vdW-DF2 predicts that CHF₃ on H-covered Ru(0001) (θ_H = 1 ML, fcc hollows) (not dissociated, surface concentration 0.99E14 cm-2) (remark: not checked against measurements) has an Ead (negative values indicate attraction to the surface) of -0.18 eV.

DFT (PBEsol) gives GaN in the flat-layer P6_3/mmc-type hexagonal structure (planarity imposed), cation sites 6.25% occupied by Hf and 2.08% vacant for charge neutrality (unstressed, disorder represented by a single Ga₄₄Hf₃N₄₈ quasirandom cell) (remark: not checked against measurements) an a-axis lattice constant of 3.327 angstrom and a unit-cell parameter c of 4.742 angstrom.

PBEsol ΔSCF on HSE06 geometries gives a C atom (bonded to 4 Si at 1.83 to 2.10 Å; 1.3 Å from the defect's centre; 0.7 Å into the 4H-SiC from the interface) at an O vacancy (charge 0; 0.6 Å into the amorphous SiO2 from the interface) in a stack of SiO₂/4H-SiC(11-20) (remark: atoms' shifts narrowly missed their lab check; one small model of the interface) a C 1s CLS vs. the mean BE inside defect-free 4H-SiC of 0.04 eV, a C 1s initial-state shift with respect to the average binding energy in the interior of the 4H-SiC without the defect of 0.03 eV and a final-state contribution to the C 1s core-level shift relative to the mean line inside defect-free 4H-SiC of 0.01 eV.

r2SCAN+rVV10 gives Zr-for-Al substitution at the (10-10) 180° domain wall of wurtzite-structure AlN (IDB* (zigzag) domain wall, total defect charge q = +1, one per 185 Å² of wall area, no bowing or kinks during wall motion) (remark: not checked against measurements) a domain-wall propagation barrier in the absence of the defect, at equal wall area of 6.034 eV.

rev-vdW-DF2//r2SCAN+rVV10 predicts that C₂H₄/Ge(100)-p(2×2), clean surface with buckled dimers (not dissociated, surface concentration 0.78E14 cm-2) (remark: the same calculation in r2SCAN+rVV10 missed its lab check) has an Ead (negative values indicate attraction to the surface) of -1.04 eV.

scalar-relativistic r2SCAN gives a free pair of neutral carbon and cesium atoms (interaction energy as a fraction of the bare internuclear repulsion, lowest state identified) (remark: not checked against measurements) a screening function at an interatomic distance of 1 Å of 0.0146, a screening function at an interatomic distance of 1.1 Å of 0.0103, a screening function at an interatomic distance of 1.2 Å of 0.00708, a screening function at an interatomic distance of 1.3 Å of 0.00479, a screening function at an interatomic distance of 1.4 Å of 0.00318 and a screening function at an interatomic distance of 1.5 Å of 0.00205.

PBEsol+SOC + Boltzmann transport predicts that face-centred cubic iridium (111) surface carrying one hydrogen adatom per surface cell (periodic surface cell of 102 Å²) (remark: the same calculation in r2SCAN missed its lab check) has a 1 - p (0 for a specular surface) of 0.593, a Δρ·d per surface, thick-film limit of 3.69 μΩ cm nm, a diffuse-scattering cross-section of a single defect of 10.0 Å² and a defect contribution to resistivity times film thickness, relative to the clean surface and normalized to 1 defect/nm² of 0.62 μΩ cm nm.

RPBE//rev-vdW-DF2 predicts that the reaction cyclo[CH(SiCl3)CHCHCHCH]* → cyclo[CH(SiCl2)CHCHCHCH]* + Cl* on Co/Si-terminated CoSi2(110) has an activation energy from the adsorbed reactant of 1.13 eV and a transition-state energy referenced to the vapour-phase reactant of 1.14 eV.